When Pb2HfTiO6 (space group P4mm) is calculated with r²SCAN, the directional harmonic mean hole mass ⟨1/mh*⟩⁻¹ is 0.560 mₑ, the G_Hill is 50.85 GPa, the Young's modulus (Voigt–Reuss–Hill average) is 133.8 GPa, the c11 is 268.2 GPa and the c12 is 82.19 GPa.